Calculated properties

Calculations on substitutional La_Hf defect at the (010) 180° domain wall of Pca2_1 HfO<sub>2</sub> (tetragonal pattern preserved, polar layers aligned, ε = -2% biaxial ⊥ polar axis, q = -1, site (0, 0, 0) in the non-polar parent cell, 52 Å² of wall per defect) with r²SCAN+rVV10 yield a shortest bond length of La at its most favorable position at the domain wall of 2.29 angstrom, a net Bader charge of La at its preferred position at the wall of 2.14 e, a d<sub>min</sub>(La) in the preferred domain of 2.20 angstrom and a Bader charge on La in the energetically favoured domain of 2.13 e.